r²SCAN gives a Se3 Sr1 Zr1(101) slab (space group Pnma) an ionization energy of 5.6 eV.

r²SCAN predicts that Rh1 Si1 Ti1 (space group Pnma) has a net moment of 0.0 μB/atom.

RPA, on RPBE's structures gives a Hf1 Zr1(10-11) slab (space group P-6m2) an adsorption energy of CO in the RPA of -3.59 eV.

HSE predicts that ZnGa2GeN4 (space group I-42m) has a least vertical distance from the electrons' band to the next, near its edge, in HSE06, up to 5 eV of 1.38 eV.

r²SCAN gives the (111) surface of Mo3Fe3C (space group Fd-3m) a surface energy of 2.5 J/m2.

r2SCAN+rVV10 predicts that BaIrSi (space group P4/nmm) has a barrier to sliding of 4.25 meV/Å² and a barrier to sliding, at the harder gap if there are two of 4.25 meV/Å².

r²SCAN gives Ga1 Si1 Ta3 (space group Pmc2₁) a density of 13.29 g/cm³, an energy above competing phases of 28 meV/atom, a cohesive energy of 6.79 eV/atom and a states at Fermi level of 0.25 per eV per atom.

r²SCAN gives O12 P4 Sn1 (space group Pbcn) a shear modulus of 20 GPa and a Young's modulus of 46 GPa.

GGA-PBEsol predicts that B4 Cr3 (space group Immm) has a bulk modulus of 319 GPa.

r²SCAN predicts that As1 Mg31 P32 Ru32 (space group Cm) has a density of 5.99 g/cm³, an energy above competing phases of 24 meV/atom, a cohesive energy of 4.49 eV/atom and a states at Fermi level of 0.39 per eV per atom.

r²SCAN predicts that Ta4NiAl (space group P4/mcc) has an energy of formation of -0.2 eV/atom.

r²SCAN gives a Rh1 Si2 Sr1(001) slab (space group Cmcm) a work function of 3.6 eV.